Simulation summary

wurtzite aluminum nitride, As_N center, 1 in 18; TPSS (remark: doubtful: it includes the strain energy of another functional's geometry); substitutional energy 5.27 eV
WMoS2Te2 (space group P3m1, #156), Bi_W center, 1 in 4; MACE-MPA-0 (machine-learned potential) (remark: doubtful: it includes the strain energy of another functional's geometry); substitutional energy 3.36 eV
VCo4Ni3Si4 (space group Pm, #6), Al_Ni center (site 2 of 3), 1 in 6; GGA-PBEsol; substitutional energy 0.63 eV
InGaAl2O6 (space group R3, #146), Mg_Al center (site 2 of 2), 1 in 8; LDA (remark: doubtful: it includes the strain energy of another functional's geometry); substitutional energy 3.65 eV
Zn3SSeTe (space group P3m1, #156), Bi_S center (site 2 of 2), 1 in 6; r2SCAN+rVV10 (remark: doubtful: it includes the strain energy of another functional's geometry); substitutional energy 3.28 eV
LiPd2Sn (space group Fm-3m, #225), Co_Pd center, 1 in 16; PET-OMat-S (machine-learned potential); substitutional energy 1.38 eV
tungsten ditelluride, Sb_W center in a sheet, 1 in 12; GGA-PBE (remark: doubtful: it includes the strain energy of another functional's geometry); substitutional energy 2.40 eV
ThAl2 (space group Fd-3m), Zn substituting for Al, 1 in 16; GGA-PBEsol; substitutional energy 0.27 eV
LaYNb2O8 (space group C2, #5), Mo_Nb center (site 2 of 2), 1 in 4; AM05 (remark: doubtful: it includes the strain energy of another functional's geometry); substitutional energy 3.25 eV
TaGeSi (space group P3212), V substituting for Ta, 1 in 9; LAK (remark: doubtful: it includes the strain energy of another functional's geometry); substitutional energy 0.22 eV
Ti4C3N (space group R-3m, #166), S_N center, 1 in 4; r²SCAN; substitutional energy 2.24 eV
vacancy-ordered double perovskite rubidium hexabromotellurate, potassium dopant on a rubidium site, 1 out of 8; PET-MAD-S 1.6 (machine-learned potential); substitutional energy 0.22 eV
Nb2Cr2CN (space group P4mm, #99), Mn_Cr center (next to 1 N), 1 in 8; PET-OMat-S (machine-learned potential); substitutional energy 0.06 eV
Ge5Si11 (space group Pm, #6), Sb_Ge center (site 3 of 5), 1 in 10; BLYP (remark: doubtful: it includes the strain energy of another functional's geometry); substitutional energy 1.23 eV
InAlN2 (space group R3m, #160), Pb_Al center, 1 in 7; LDA (remark: doubtful: it includes the strain energy of another functional's geometry); substitutional energy 4.45 eV
LaNiSi (space group I41md, #109), Zn_Ni center, under -1.5% of biaxial strain in the (001) plane (on the ordered crystal's own axes), 1 in 10; MACE-MPA-0 (machine-learned potential); substitutional energy 0.27 eV
Sr2HfSnO6 (space group I4/m, #87), Pb_Sn center, 1 in 4; GGA-PBE (remark: doubtful: it includes the strain energy of another functional's geometry); substitutional energy 2.95 eV
dizirconium silicide (space group I4/mcm, #140), Ga_Si center, 1 in 8; PET-OMAD-S (machine-learned potential); substitutional energy 0.97 eV
Cd3Hg3STe5 (space group Cm, #8), Bi_Hg center (site 1 of 3), 1 in 9; r²SCAN (remark: doubtful: it includes the strain energy of another functional's geometry); substitutional energy 0.79 eV
Ta6CN2 (space group P-31m, #162), F_N center, 1 in 6; GGA-PBEsol (remark: doubtful: it includes the strain energy of another functional's geometry); substitutional energy 3.01 eV
CdZn3SeSTe2 (space group Cm, #8), Br_S center, 1 in 4; GGA-PBEsol (remark: doubtful: it includes the strain energy of another functional's geometry); substitutional energy 0.92 eV
Sn4S7Te (space group R3m), In substituting for Sn (next to 6 S), 1 in 8; GGA-PBEsol; substitutional energy 0.41 eV
wurtzite indium nitride (space group P63mc, #186), O_N center, 1 in 18; LDA; substitutional energy -2.51 eV
In2AlN3 (space group P3m1), Sn substituting for Al (site 2 of 2), 1 in 6; GGA-PBE (remark: doubtful: it includes the strain energy of another functional's geometry); substitutional energy 3.15 eV